Computed values

| Compound | Symmetry | System | Theory | Remark | Result |
|---|---|---|---|---|---|
| Ni3SiBi2 | No. 194 | - | r2SCAN meta-GGA | - | net magnetic moment μ 0.00 μB/atom |
| Al3Cu2Pd | No. 164 | V_Cu^{0}, Cu-rich | r2SCAN meta-GGA | - | E_f 0.19 eV |
| TaS2 | P63/mmc | - | r2SCAN meta-GGA | the magnetic order is undecided | net magnetic moment μ 0.24 μB/atom |
| SnGe3(SeO3)8 | P21/c | (001) surface | r2SCAN+rVV10 | - | specific surface energy 0.96 J/m^2 |
| Zn4CsAs3 | No. 123 | - | r2SCAN meta-GGA | - | net magnetic moment μ 0.00 μB/atom |
| Ir7Sc4As6 | No. 229 | He_i | revTPSS | - | change in total magnetic moment of the cell on adding one He atom 0.00 Bohr magnetons |
| Mo3Zn2O8 | No. 186 | - | G0W0 from r2SCAN | - | calculated E_g,dir − E_g (G0W0, no excitonic effects) 0.00 eV |
| MgLi6Te4 | No. 115 | (118) surface | r2SCAN meta-GGA | - | specific surface energy 0.36 J/m^2 |
| Mg3Ni2Ge | Fd-3m | - | r2SCAN meta-GGA | - | density ρ 4.76 g cm⁻³; energy relative to the most stable decomposition products -3 meV/atom; cohesive energy of the solid 3.35 eV per atom; D(E_F) 0.49 per eV per atom |
| Sn9Au8ReMg6Sc3 | No. 44 | (100) surface | RPBE | - | H adsorption energy (RPBE) -0.11 eV; S adsorption energy (RPBE) -0.89 eV; hydrogen adsorption energy minus sulfur adsorption energy calculated with the RPBE functional 0.77 eV |
| Al2Fe6C | No. 225 | - | r2SCAN meta-GGA | - | mean atomic volume 11.5 Å3/atom |
| Co2HfB2 | No. 139 | - | r2SCAN meta-GGA | - | density ρ 10.56 g cm⁻³; energy relative to the most stable decomposition products 14 meV/atom; cohesive energy of the solid 6.27 eV per atom; D(E_F) 0.32 per eV per atom |